Relaxed structures from a DFT study of these cases:
- Ru in place of one Ti atom 0.2 Å below the TiN(100) surface
- Ru in place of one Ti atom 2.2 Å below the TiN(100) surface
- Ru in place of one Ti atom 4.2 Å below the TiN(100) surface

They can include metastable forms, forms that only their symmetry keeps from distorting, and reference structures, such as a clean host or a free molecule. Many lattices were held, and may come from another functional. Learned potentials proposed many of the starting structures, and made any amorphous part.

A slab (48 N, 1 Ru and 47 Ti atoms), relaxed in rev-vdW-DF2 with the first 32 atoms held:
96
Lattice="8.4645 0 0 0 8.4645 0 0 0 24.1" pbc="T T F"
N 0 0 5.5
Ti 2.116 0 5.5
N 4.232 0 5.5
Ti 6.348 0 5.5
Ti 0 2.116 5.5
N 2.116 2.116 5.5
Ti 4.232 2.116 5.5
N 6.348 2.116 5.5
N 0 4.232 5.5
Ti 2.116 4.232 5.5
N 4.232 4.232 5.5
Ti 6.348 4.232 5.5
Ti 0 6.348 5.5
N 2.116 6.348 5.5
Ti 4.232 6.348 5.5
N 6.348 6.348 5.5
Ti 0 0 7.616
N 2.116 0 7.616
Ti 4.232 0 7.616
N 6.348 0 7.616
N 0 2.116 7.616
Ti 2.116 2.116 7.616
N 4.232 2.116 7.616
Ti 6.348 2.116 7.616
Ti 0 4.232 7.616
N 2.116 4.232 7.616
Ti 4.232 4.232 7.616
N 6.348 4.232 7.616
N 0 6.348 7.616
Ti 2.116 6.348 7.616
N 4.232 6.348 7.616
Ti 6.348 6.348 7.616
N 0 0 9.74
Ti 2.116 0.002 9.727
N 4.232 0 9.74
Ti 6.348 0.014 9.724
Ti 0.002 2.116 9.727
N 2.116 2.116 9.742
Ti 4.23 2.116 9.727
N 6.348 2.116 9.736
N 0 4.232 9.74
Ti 2.116 4.23 9.727
N 4.232 4.232 9.74
Ti 6.348 4.218 9.724
Ti 0.014 6.348 9.724
N 2.116 6.348 9.736
Ti 4.218 6.348 9.724
N 6.348 6.348 9.707
Ti 6.349 6.348 11.733
N 6.348 -0.001 11.83
N 4.234 2.116 11.822
N 8.463 2.116 11.822
N 2.116 4.234 11.822
N 6.348 4.233 11.829
N 4.233 6.349 11.83
N 8.464 6.349 11.829
N 2.116 8.463 11.822
Ti 0 0.001 11.875
Ti 4.232 0.001 11.875
Ti 2.116 2.116 11.877
Ti 6.348 2.116 11.851
Ti 0 4.232 11.875
Ti 4.232 4.232 11.875
Ti 2.116 6.349 11.851
N 6.349 6.348 13.845
Ti 4.234 2.116 13.931
Ti 8.462 2.116 13.931
Ti 2.116 4.235 13.931
Ti 6.348 4.297 13.938
Ti 4.297 6.349 13.939
Ti 8.4 6.348 13.938
Ti 6.348 8.4 13.939
Ti 2.116 8.462 13.931
N 2.116 2.116 13.978
N 6.348 2.116 13.97
N 4.238 4.238 13.987
N 8.458 4.238 13.986
N 2.116 6.349 13.97
N 4.238 8.459 13.987
N 8.458 8.459 13.987
Ti 2.115 2.116 15.945
Ti 6.348 2.116 15.946
Ti 2.116 6.349 15.946
Ti 4.248 4.249 15.963
Ti 8.448 4.249 15.963
Ru 6.344 6.35 15.975
Ti 4.248 8.449 15.963
Ti 8.448 8.448 15.963
N 6.348 0.057 16.127
N 4.234 2.116 16.116
N 8.462 2.116 16.116
N 2.115 4.235 16.116
N 6.348 4.177 16.127
N 0.055 6.349 16.126
N 4.174 6.349 16.128
N 2.115 8.463 16.116

A slab (48 N, 1 Ru and 47 Ti atoms), relaxed in rev-vdW-DF2 with the first 32 atoms held:
96
Lattice="8.4645 0 0 0 8.4645 0 0 0 24.1" pbc="T T F"
N 0 0 5.5
Ti 2.116 0 5.5
N 4.232 0 5.5
Ti 6.348 0 5.5
Ti 0 2.116 5.5
N 2.116 2.116 5.5
Ti 4.232 2.116 5.5
N 6.348 2.116 5.5
N 0 4.232 5.5
Ti 2.116 4.232 5.5
N 4.232 4.232 5.5
Ti 6.348 4.232 5.5
Ti 0 6.348 5.5
N 2.116 6.348 5.5
Ti 4.232 6.348 5.5
N 6.348 6.348 5.5
Ti 0 0 7.616
N 2.116 0 7.616
Ti 4.232 0 7.616
N 6.348 0 7.616
N 0 2.116 7.616
Ti 2.116 2.116 7.616
N 4.232 2.116 7.616
Ti 6.348 2.116 7.616
Ti 0 4.232 7.616
N 2.116 4.232 7.616
Ti 4.232 4.232 7.616
N 6.348 4.232 7.616
N 0 6.348 7.616
Ti 2.116 6.348 7.616
N 4.232 6.348 7.616
Ti 6.348 6.348 7.616
N 0 0.002 9.738
Ti 2.116 0 9.723
N 4.232 0.008 9.737
Ti 6.349 0 9.723
Ti 0 2.116 9.739
N 2.124 2.116 9.737
Ti 4.232 2.116 9.682
N 6.341 2.116 9.737
N 0 4.231 9.738
Ti 2.116 4.233 9.723
N 4.232 4.225 9.737
Ti 6.349 4.233 9.723
Ti 0 6.349 9.728
N 2.118 6.349 9.738
Ti 4.232 6.349 9.739
N 6.347 6.349 9.738
N 2.117 0.001 11.814
N 6.348 0.001 11.814
N 0 2.117 11.816
Ti 2.106 2.117 11.837
Ti 6.359 2.117 11.837
N 2.117 4.232 11.814
Ti 4.233 4.243 11.837
N 6.348 4.232 11.814
N 0 6.349 11.814
N 4.233 6.349 11.816
Ti 4.233 8.455 11.837
Ti 0 0.018 11.869
N 4.233 2.116 11.875
Ti 0 4.215 11.869
Ti 2.135 6.349 11.869
Ti 6.331 6.349 11.869
Ti 0 2.117 13.888
Ti 2.095 4.255 13.917
Ti 6.371 4.255 13.917
Ti 0.001 6.349 13.914
Ti 4.233 6.349 13.888
Ti 2.094 8.443 13.917
Ti 6.371 8.443 13.917
N 0.001 0.009 13.968
N 2.105 2.117 13.99
N 6.36 2.117 13.99
N 0.001 4.224 13.968
N 4.233 4.244 13.99
N 2.125 6.349 13.968
N 6.341 6.349 13.968
N 4.233 8.454 13.991
Ru 4.233 2.117 14.064
Ti 0 0.014 15.945
Ti 0 4.219 15.945
Ti 2.13 6.349 15.945
Ti 6.336 6.349 15.945
Ti 4.233 0.027 15.956
Ti 2.143 2.117 15.956
Ti 6.322 2.117 15.956
Ti 4.233 4.206 15.956
N 2.119 0.003 16.098
N 6.347 0.003 16.098
N 0.001 2.117 16.109
N 2.119 4.231 16.098
N 6.347 4.231 16.098
N 0 6.349 16.115
N 4.233 6.349 16.109
N 4.233 2.117 16.307

A slab (48 N, 1 Ru and 47 Ti atoms), relaxed in rev-vdW-DF2 with the first 32 atoms held:
96
Lattice="8.4645 0 0 0 8.4645 0 0 0 24.1" pbc="T T F"
N 0 0 5.5
Ti 2.116 0 5.5
N 4.232 0 5.5
Ti 6.348 0 5.5
Ti 0 2.116 5.5
N 2.116 2.116 5.5
Ti 4.232 2.116 5.5
N 6.348 2.116 5.5
N 0 4.232 5.5
Ti 2.116 4.232 5.5
N 4.232 4.232 5.5
Ti 6.348 4.232 5.5
Ti 0 6.348 5.5
N 2.116 6.348 5.5
Ti 4.232 6.348 5.5
N 6.348 6.348 5.5
Ti 0 0 7.616
N 2.116 0 7.616
Ti 4.232 0 7.616
N 6.348 0 7.616
N 0 2.116 7.616
Ti 2.116 2.116 7.616
N 4.232 2.116 7.616
Ti 6.348 2.116 7.616
Ti 0 4.232 7.616
N 2.116 4.232 7.616
Ti 4.232 4.232 7.616
N 6.348 4.232 7.616
N 0 6.348 7.616
Ti 2.116 6.348 7.616
N 4.232 6.348 7.616
Ti 6.348 6.348 7.616
N 0 0 9.744
Ti 2.116 0.007 9.727
N 4.232 0 9.744
Ti 0.005 2.116 9.725
N 2.116 2.116 9.743
Ti 4.227 2.116 9.725
N 6.348 2.116 9.74
N 0 4.233 9.744
Ti 2.116 4.225 9.727
N 4.232 4.233 9.744
Ti 6.348 4.238 9.726
N 2.116 6.348 9.684
Ti 4.24 6.348 9.727
N 6.348 6.348 9.743
Ti 8.457 6.348 9.727
Ti 6.348 8.459 9.725
N 2.116 0.02 11.83
N 0.006 2.116 11.818
N 4.226 2.116 11.818
N 2.116 4.212 11.83
N 6.348 4.238 11.818
Ru 2.116 6.348 11.773
N 4.253 6.348 11.83
N 8.445 6.348 11.83
N 6.348 8.459 11.818
Ti 4.239 0.007 11.87
Ti 8.458 0.007 11.87
Ti 2.116 2.116 11.875
Ti 6.349 2.116 11.874
Ti 4.239 4.225 11.87
Ti 8.458 4.225 11.87
Ti 6.349 6.348 11.875
Ti 2.116 0.024 13.929
Ti 0.027 2.116 13.92
Ti 4.205 2.116 13.92
Ti 2.116 4.208 13.93
Ti 6.348 4.259 13.92
Ti 4.256 6.348 13.929
Ti 8.441 6.348 13.929
Ti 6.348 8.438 13.92
N 2.116 2.116 13.968
N 6.348 2.116 13.984
N 0.001 4.234 13.977
N 4.231 4.234 13.977
N 2.116 6.348 14.047
N 6.348 6.348 13.968
N 0.001 8.463 13.977
N 4.231 8.463 13.977
Ti 6.348 2.116 15.946
Ti 4.233 0.001 15.955
Ti 8.464 0.001 15.955
Ti 2.116 2.116 15.957
Ti 4.233 4.231 15.955
Ti 8.464 4.231 15.955
Ti 2.116 6.348 16.007
Ti 6.348 6.348 15.957
N 0.001 2.116 16.12
N 4.232 2.116 16.12
N 2.116 4.241 16.119
N 6.348 4.233 16.12
N 0.009 6.348 16.119
N 4.223 6.348 16.118
N 2.116 8.455 16.118
N 6.348 8.464 16.12
